Calculated properties

- Sc₃Zr₅N₈ in R-3m, rhombohedral: r²SCAN shear modulus 174 GPa, Young's modulus 421 GPa